With HSE06 hybrid DFT, we obtain for a neutral Mg monovacancy (V_Mg) (next to 1 As and 3 P) in trigonal CaMg2PAs (P3m1) (30-atom cell) (remark: doubtful) a net spin magnetisation per cell of 0.500 Bohr magnetons and a maximum spin magnetic moment on a single atom of 0.067 Bohr magnetons.

With TM, we obtain for a neutral Sr interstitial in SrRhCoO6 (P312) (27-atom cell) a net spin magnetisation per cell of 3.849 Bohr magnetons and a maximum spin magnetic moment on a single atom of 0.657 Bohr magnetons.

With MS0, we obtain for neutral H at an interstitial site (H_i) in orthorhombic RbO4Br (Pnma) (48-atom cell) a net spin magnetisation per cell of 1 Bohr magnetons and a maximum spin magnetic moment on a single atom of 0.563 Bohr magnetons.

Calculations on Al substituting for Ge (3-fold site) in ZrGe2N4 (R3m) (1 in 8) with HLE17 yield a net spin magnetisation per cell of 0.999 Bohr magnetons and a maximum spin magnetic moment on a single atom of 0.084 Bohr magnetons.

With LAK, we obtain for neutral antisite Sb on the In sublattice (Sb_In) (next to 4 Sb) in trigonal In3Al3PSb5 (P3m1) (36-atom cell) (remark: doubtful) a net spin magnetisation per cell of 0.125 Bohr magnetons and a maximum spin magnetic moment on a single atom of 0.031 Bohr magnetons.

With DFT-LDA, we obtain for a neutral Ba interstitial in KBaSb (P31m) (27-atom cell) (remark: doubtful) a net spin magnetisation per cell of 0.499 Bohr magnetons and a maximum spin magnetic moment on a single atom of 0.029 Bohr magnetons.

Calculations on Sn incorporated on the Bi sublattice (Sn_Bi) in orthorhombic Cs4Au2AsBi (Amm2) (1 in 4) with SOGGA yield a net spin magnetisation per cell of 1 Bohr magnetons and a maximum spin magnetic moment on a single atom of 0.193 Bohr magnetons.

Calculations on Zr incorporated on the Nb sublattice (Zr_Nb) (6-fold site) in orthorhombic Ba2Nb2O7 (barium niobium oxide) (Cmc21) (1 in 8) with DFT (PBEsol) (remark: doubtful: it relaxed to a cell whose proportions differ from the given one's by over 8%) yield a net spin magnetisation per cell of 1 Bohr magnetons and a maximum spin magnetic moment on a single atom of 0.310 Bohr magnetons.

Calculations on C substituting for O in YVO4 (I41/amd) (1 in 24) with r2SCAN meta-GGA yield a net spin magnetisation per cell of 2 Bohr magnetons and a maximum spin magnetic moment on a single atom of 0.917 Bohr magnetons.

With r2SCAN meta-GGA, we obtain for Ga incorporated on the Mg sublattice (Ga_Mg) (site 1 of 2) in rhombohedral MgCdTe2 (magnesium cadmium telluride) (R3m) (1 in 8) (remark: doubtful: the moment doesn't fit the electron count, so bands are partly filled on this k-mesh) a net spin magnetisation per cell of 0.556 Bohr magnetons and a maximum spin magnetic moment on a single atom of 0.144 Bohr magnetons.

Calculations on Rh incorporated on the Mg sublattice (Rh_Mg) in zincblende MgSe (12.5% Rh) with rSCAN yield a net spin magnetisation per cell of 3 Bohr magnetons and a maximum spin magnetic moment on a single atom of 1.892 Bohr magnetons.

Calculations on a neutral Ga monovacancy (V_Ga) (site 2 of 3) in triclinic InGa6P7 (indium gallium phosphide) (P1) (28-atom cell) with DFT-LDA (remark: doubtful) yield a net spin magnetisation per cell of 0.435 Bohr magnetons and a maximum spin magnetic moment on a single atom of 0.325 Bohr magnetons.